Task: estimate the r2SCAN result for a neutral vacant K site (VK) in CsKSi₂ [P23].
Answer: change in net spin moment caused by a single vacancy 1 μB

Q: What does r2SCAN give for Ca7LaW7SbO32 [P-4]?
A: The volumetric mass density is 6.17 g/cm3, the formation energy with respect to competing phases is 17 meV atom⁻¹ and the atomization energy per atom is 6.32 eV per atom.

Task: estimate the HSE06 result for SrLa6Mn4Fe3GaO24 [R3].
Answer: volumetric mass density 6.46 g/cm3 and formation energy with respect to competing phases 20 meV atom⁻¹

Task: estimate the r2SCAN+rVV10 result for Mg₃VS₄ [R3̄m].
Answer: calculated band-gap energy 1.37 eV

Task: estimate the r2SCAN result for Li₂HgSiO₄ [Pc].
Answer: optical dielectric constant calculated with r2SCAN 3.49

Q: What does the study of a defect (r2SCAN, against HSE06's band edges) give for N on the O site (NO) in spinel MgRh₂O₄?
A: The formation energy of the defect with the Fermi level at mid-gap, under growth conditions that favour it is 2.52 eV.

Q: What does HSE06 give for MgAl₂GeP₄ [I4̄2m]?
A: The calculated band-gap energy is 2.18 eV.

Q: What does r2SCAN+rVV10 give for a (101̄7) slab of CaPbS₂ [R3̄m]?
A: The surface energy is 0.54 J m⁻².